| Formula | Space group | Case | Theory | Remark | Tensile surface stress averaged over directions [N/m] |
|---|---|---|---|---|---|
| CsScCl<sub>3</sub> | P6<sub>3</sub>/mmc | (10-10) slab, CsCl termination above 2 Cl | r2SCAN+rVV10 | - | 0.0 |
| YbC2 | I4/mmm | (110) surface, ending in YbC2 over YbC2 | r2SCAN | - | 0.8 |
| SrSe<sub>2</sub>O<sub>5</sub> | P-1 | (001) slab, O termination above Se | r2SCAN | - | 0.0 |
| tetragonal Na3PS4 | P-421c | (001) surface, ending in 2 S over Na | r2SCAN | - | 0.8 |
| CsSmZnTe<sub>3</sub> | Cmcm | (010) slab, Cs termination above 2 Te | r2SCAN+rVV10 | 4f levels left out | -0.1 |
| NbNiAs | Pnma | (100) slab, Nb termination above Ni | r2SCAN | - | -0.1 |
| Zn2OS | I-42d | (001) surface, ending in half a plane of Zn over OS | r2SCAN | - | -0.3 |
| BaRh<sub>2</sub>B<sub>2</sub> | I4/mmm | (101) slab, B termination above Rh | r2SCAN | - | 0.0 |
| Sc<sub>3</sub>IrGa<sub>2</sub> | P4/mmm | (101) slab, ScGa termination above ScIr | r2SCAN | - | 1.9 |
| C<sub>7</sub>H<sub>8</sub>BNO<sub>2</sub> | P2<sub>1</sub>2<sub>1</sub>2<sub>1</sub> | (001) slab, H termination above CH, H, H, CO, H, BO, C, HN and CH | r2SCAN+rVV10 | - | 0.0 |
| SrPd<sub>2</sub>P<sub>2</sub> | I4/mmm | (101) slab, a half layer of Sr termination above Pd | r2SCAN | - | 1.3 |
| Ag<sub>2</sub>Cr<sub>2</sub>GeS<sub>6</sub> | C2/m | (001) slab, a half layer of Ag termination above 3 S | r2SCAN | - | -0.5 |
| GdSi | Pnma | (100) slab, Gd termination above Si | r2SCAN | - | 1.1 |
| V<sub>3</sub>CrMn<sub>4</sub> | P4/mmm | (110) slab, V<sub>3</sub>CrMn<sub>4</sub> termination above V<sub>3</sub>CrMn<sub>4</sub> | r2SCAN | - | 0.1 |
| SrCeI<sub>4</sub> | C2/c | (11-1) slab, a half layer of I termination above I | r2SCAN | - | 0.2 |
| GdCo<sub>2</sub>Si<sub>2</sub> | I4/mmm | (101) slab, a half layer of Gd termination above Co | r2SCAN | - | 0.5 |
| YAsS | Pnma | (010) surface, ending in YAsS over YAsS | r2SCAN | - | 0.8 |
| Nb<sub>5</sub>S<sub>2</sub> | I4/mmm | (001) slab, S termination above Nb | r2SCAN+rVV10 | - | 0.7 |
| Mg4Ag3 | I4/mmm | (103) surface, ending in half a plane of Ag over Mg, Mg, Ag and Ag | r2SCAN | - | 1.3 |
| Y<sub>4</sub>IrTe<sub>2</sub>Se | P2/m | (100) slab, a half layer of TeSe termination above Y | r2SCAN+rVV10 | - | 0.1 |
| Sc<sub>6</sub>Al<sub>2</sub>N | Fm-3m | (111) slab, Sc<sub>3</sub>Al termination above N | r2SCAN | - | 0.9 |
| Fe<sub>2</sub>B | Fddd | (111) slab, Fe termination above 2 Fe | r2SCAN | - | 1.8 |
| AlB2-type YbB<sub>2</sub> | - | (0001) slab, a half layer of Yb termination above 2 B | r2SCAN | - | 2.7 |
| Zr<sub>2</sub>Cr<sub>4</sub>Si<sub>5</sub> | Ibam | (101) slab, Si termination above Zr and Si | r2SCAN | - | 0.8 |
| Na | Im-3m | (211) slab, Na termination above Na | r2SCAN | - | 0.1 |
| Na<sub>2</sub>Sn(OH)<sub>6</sub> | R-3 | (01-12) slab, H termination above O and Na | r2SCAN+rVV10 | - | 0.3 |
| NbIrGe | Pnma | (100) slab, Nb termination above Ir | r2SCAN | - | 0.7 |
| Ba5Si3 | P4/ncc | (001) surface, ending in Si over 4 Ba | r2SCAN | - | -0.2 |
| Ti<sub>2</sub>P | P-62m | (10-10) slab, Ti termination above P, Ti and Ti<sub>2</sub>P | r2SCAN | - | 1.5 |
| LaMg<sub>4</sub>Co | Pmma | (100) slab, a half layer of LaMgCo termination above Mg | r2SCAN | - | 1.0 |
| Sc2S | P4/nmm | (100) surface, ending in Sc2S over Sc2S | r2SCAN | - | 1.3 |
| La<sub>6</sub>Ge<sub>2</sub>Te<sub>3</sub>Se | C2/m | (11-2) slab, La<sub>6</sub>Ge<sub>2</sub>Te<sub>3</sub>Se termination above La<sub>6</sub>Ge<sub>2</sub>Te<sub>3</sub>Se | r2SCAN+rVV10 | - | 0.8 |